compound & space group & system & theory & remark & highest zone-center phonon frequency [cm-1] \\
\hline
Se3 Sn4 Te1 & R$\bar{3}$m & on the lattice of Pb4Se3Te & PET-MAD-S 1.6 (machine-learned potential) & without LO-TO splitting & 148 \\